tetragonal AuRhSr2N in No. 123; DFT (PBEsol) (remark: without LO-TO splitting); top zone-centre optical mode: 793 cm^-1
InGa3Te3Se in P3m1; DSH; calculated energy band gap: 1.39 eV
tetragonal LaFr3F6 in No. 87; r2SCAN+D3(BJ); calculated direct band gap: 5.880 eV
trigonal InHgCsI6 in No. 149; DFT (PBEsol) (remark: without LO-TO splitting); top zone-centre optical mode: 144 cm^-1
monoclinic SnSi4Ge2C in No. 6, +2% biaxial (001) strain at constant perpendicular cell length; r2SCAN meta-GGA; avg. NN distance r_NN: 2.204 Å; minimum distance from Si to its nearest neighbors: 1.894 Å; maximum distance from Si to its first-shell neighbors: 2.571 Å
tetragonal PdPt6Ti in No. 123, +2% (001) biaxial strain; r2SCAN meta-GGA (remark: without LO-TO splitting); top zone-centre optical mode: 187 cm^-1
MgHfNiPd in Cmm2; HISS; calculated energy band gap: 0.00 eV
tetragonal In2Ni4Rh2BC in No. 139; DFT (PBEsol); volume: 12.2 Å^3/atom
trigonal Zn4HgCdTe6 in No. 156; r2SCAN meta-GGA; E_form: -0.48 eV per atom
triclinic Ag3CuGe2S4Te2 in No. 1; DFT-LDA (remark: doubtful: it includes the strain energy of another functional's geometry); E_form: -0.20 eV per atom
monoclinic AlGa3InAs2Sb3 in No. 8; r2SCAN meta-GGA; CBM effective mass: 0.04 m_e
trigonal TiLiCsF6 in No. 149; DFT (PBEsol); bulk modulus: 25 GPa